Simulation summary

Formula	Theory	Remark	Calculated electronic band gap of the insulating layer [eV]
a-LaO₁.₀₉N₀.₂₇/1L molybdenum ditelluride	dielectric-dependent PBE0	a learned potential made the glass; this method failed its lab check	3.208